formula & case & method & remark & result \\
\hline
(100)-oriented silicon with 8.5 × 10¹⁴ fluorine atoms/cm² added to its bare p(2×2) asymmetric-dimer surface & one impact of a neutral 25 eV Ar atom, polar angle 0°, aim 0.1 Å from highest Si, trajectory clearing F at 1.4 Å above the top by 0.78 Å and Si at the top by 0.10 Å, T_slab = 0 K, depth origin at the host's highest atom, positive downward & r2SCAN molecular dynamics & one trajectory, not a mean & distance of the incident particle from the nearest target atom 1.2 fs into the simulation 3.22 angstrom; distance of the incident particle from the nearest target atom 7.1 fs into the simulation 2.59 angstrom; distance of the incident particle from the nearest target atom 13 fs into the simulation 2.01 angstrom; distance of the incident particle from the nearest target atom 20.4 fs into the simulation 1.63 angstrom; distance of the incident particle from the nearest target atom 30.6 fs into the simulation 1.95 angstrom; distance of the incident particle from the nearest target atom 52.7 fs into the simulation 2.21 angstrom \\
O-covered W(110) (14.2 O nm⁻², added to the bare surface) & one impact of a neutral 15 eV Ar atom, incident along the normal, on a line that passes 1.43 Å from O 1.2 Å above the top and 1.75 Å from O 1.2 Å above the top, slab temperature 0 K, depth below the host's uppermost atom (above it counts as negative) & r2SCAN molecular dynamics & one trajectory, not a mean & distance of the incident particle from the nearest target atom 1.3 fs into the simulation 3.36 angstrom; distance of the incident particle from the nearest target atom 8.9 fs into the simulation 2.79 angstrom; distance of the incident particle from the nearest target atom 16.6 fs into the simulation 2.28 angstrom; distance of the incident particle from the nearest target atom 26.2 fs into the simulation 1.96 angstrom; distance of the incident particle from the nearest target atom 43.8 fs into the simulation 1.99 angstrom; distance of the incident particle from the nearest target atom 45.7 fs into the simulation 2.00 angstrom \\
α-cristobalite SiO2 (101) with 4.9 Q3 silanols per nm² & one impact of a neutral 50 eV Ar atom, incident along the normal, aimed at a point 0.1 Å from the highest Si atom, on a line that passes 0.87 Å from O at the top and 1.68 Å from H 0.1 Å above the top, slab at 0 K, depths below the host's highest atom, negative above it & r2SCAN molecular dynamics & one trajectory, not a mean & distance of the incident particle from the nearest target atom 0.8 fs into the simulation 3.31 angstrom; distance of the incident particle from the nearest target atom 5 fs into the simulation 2.69 angstrom; distance of the incident particle from the nearest target atom 9.2 fs into the simulation 2.10 angstrom; distance of the incident particle from the nearest target atom 13.4 fs into the simulation 1.64 angstrom; distance of the incident particle from the nearest target atom 19 fs into the simulation 1.65 angstrom; distance of the incident particle from the nearest target atom 25.6 fs into the simulation 1.62 angstrom \\
initially bare monoclinic HfO2(-111), after adding 5.3 HF per nm² & one impact of a neutral 25 eV Ar atom, perpendicular impact on a slab at 0 K, lateral offsets of 1.68 Å from H lying 0.8 Å below the uppermost host atom and 1.51 Å from O lying 1.7 Å below it, depth negative above that atom & r2SCAN molecular dynamics & one trajectory, not a mean & distance of the incident particle from the nearest target atom 40.2 fs into the simulation 2.10 angstrom; distance of the incident particle from the nearest target atom 49.2 fs into the simulation 2.01 angstrom; distance of the incident particle from the nearest target atom 58.2 fs into the simulation 2.10 angstrom; distance of the incident particle from the nearest target atom 67.2 fs into the simulation 2.40 angstrom; distance of the incident particle from the nearest target atom 85.2 fs into the simulation 3.27 angstrom; distance of the incident particle from the nearest target atom 94.2 fs into the simulation 3.59 angstrom \\